Compound & Symmetry & System & Method & Result \\
\hline
orthorhombic Ca1 Ga1 Li1 & #62 & wavelength: 350, thickness: 10 & DFT (PBEsol) & lowest plasma energy Ep over electric-field directions 3.42 eV; principal plasma energy ratio ħω_p,mid/ħω_p,max 0.99; reflectance R at λ = 350 nm 38 %; plasmonic quality factor −ε1/ε2 at 350 nm 0.34; lightness index L* 86; colour coordinate a* -1 \\
orthorhombic Ca1 Hg1 Li1 & #62 & - & r2SCAN meta-GGA & lowest plasma energy Ep over electric-field directions 3.89 eV; solar absorptivity of a planar surface 25 %; plasmonic quality factor −ε1/ε2 at 350 nm 1.48; reflectance R at λ = 350 nm 60 %; daylight transmittance at a film thickness of 10 nm 39 %; polarization contrast in reflectance at 350 nm 10 points \\
CaMgCd & Imma & wavelength: 300, thickness: 10 & DFT (PBEsol) & lowest plasma energy Ep over electric-field directions 5.17 eV; reflectance R at λ = 300 nm 49 %; plasmonic quality factor −ε1/ε2 at 300 nm 0.64; lightness index L* 90; colour coordinate a* -2; CIE b* 20 \\
tetragonal In2 Pd2 Sr1 & #139 & wavelength: 633, thickness: 10 & DFT (PBEsol) & lowest plasma energy Ep over electric-field directions 4.56 eV; reflectance R at λ = 633 nm 75 %; plasmonic quality factor −ε1/ε2 at 633 nm 1.45; lightness index L* 84; colour coordinate a* 3; CIE b* 27 \\